DFT results

According to SCAN+rVV10, the (001) surface of Ba5Sb4 in Cmce (18.0 Å film) has an EA of 1.9 eV.